DFT results

LaY2Pd (P4/mmm) | r²SCAN | width of hyperbolic range 0.00 eV | mean interband ε2 from 800 to 2500 nm 39
hexagonal InZnYb (P63/mmc) | r²SCAN | width of hyperbolic range 0.00 eV | mean interband ε2 from 800 to 2500 nm 35
orthorhombic V2CaB6 (Immm) | r²SCAN | width of hyperbolic range 0.00 eV | mean interband ε2 from 800 to 2500 nm 30
monoclinic Al2In4Ca3 (C2/m) | r²SCAN | width of hyperbolic range 0.00 eV | mean interband ε2 from 800 to 2500 nm 28
tetragonal Zn3Ni4V (P4/mmm) | r²SCAN | width of hyperbolic range 0.00 eV | mean interband ε2 from 800 to 2500 nm 42
hexagonal Ni3YSi2 (P63/mmc) | r²SCAN | width of hyperbolic range 0.00 eV | mean interband ε2 from 800 to 2500 nm 30
orthorhombic Zn5NiLa2 (Cmcm) | r²SCAN | width of hyperbolic range 0.00 eV | mean interband ε2 from 800 to 2500 nm 57
orthorhombic MoTiB4 (Immm) | r²SCAN | width of hyperbolic range 0.00 eV | mean interband ε2 from 800 to 2500 nm 49
tetragonal ordered Mg0.2Zn0.8Rh (P4/mmm) | r²SCAN | width of hyperbolic range 0.00 eV | mean interband ε2 from 800 to 2500 nm 18
triclinic SnZnAg6 (P-1) | r²SCAN | width of hyperbolic range 0.00 eV | mean interband ε2 from 800 to 2500 nm 54
Zr6RuIr5 (P2/m) | r²SCAN | width of hyperbolic range 0.00 eV | mean interband ε2 from 800 to 2500 nm 37
hexagonal CoMoP2 (P63/mmc) | r²SCAN | width of hyperbolic range 0.00 eV | mean interband ε2 from 800 to 2500 nm 17
Sr2Rh4ZnAs3 (P-4m2) | r²SCAN | width of hyperbolic range 0.00 eV | mean interband ε2 from 800 to 2500 nm 31
orthorhombic Bi3Sn2Ba (Pmmn) | r²SCAN+rVV10 | width of hyperbolic range 0.00 eV | mean interband ε2 from 800 to 2500 nm 34
hexagonal Ga2RhCa6 (P-62m) | r²SCAN | width of hyperbolic range 0.00 eV | mean interband ε2 from 800 to 2500 nm 37
tetragonal Zn2Ni9V (P4/mmm) | r²SCAN | width of hyperbolic range 0.00 eV | mean interband ε2 from 800 to 2500 nm 68
tetragonal LaSrB12 (P4/mmm) | r²SCAN | width of hyperbolic range 0.00 eV | mean interband ε2 from 800 to 2500 nm 4.1
orthorhombic Ag2PSe4 (Cmcm) | r²SCAN | width of hyperbolic range 0.80 eV | mean interband ε2 from 800 to 2500 nm 3.3
rhombohedral Zn12Au6Rh (R-3m) | r²SCAN | width of hyperbolic range 0.00 eV | mean interband ε2 from 800 to 2500 nm 52
Ba2PdZn5 (Cmcm) | r²SCAN | width of hyperbolic range 0.00 eV | mean interband ε2 from 800 to 2500 nm 50
tetragonal Rh5Y3B2 (P4/mbm) | r²SCAN | width of hyperbolic range 0.00 eV | mean interband ε2 from 800 to 2500 nm 33
orthorhombic Sc3La (Imm2) | r²SCAN | width of hyperbolic range 0.00 eV | mean interband ε2 from 800 to 2500 nm 49
tetragonal Au3NiMg4 (P4/mmm) | r²SCAN | width of hyperbolic range 0.00 eV | mean interband ε2 from 800 to 2500 nm 40
tetragonal AuPd9Nb2 (P4/mmm) | r²SCAN | width of hyperbolic range 0.00 eV | mean interband ε2 from 800 to 2500 nm 40